Formula & Symmetry & Theory & Modulus of rigidity (G) [GPa] & Tensile modulus [GPa] \\
\hline
orthorhombic B2MgO4 & Pbcn & r2SCAN & 25 & 67 \\
orthorhombic SZr3 & Cmcm & r2SCAN & 59 & 152 \\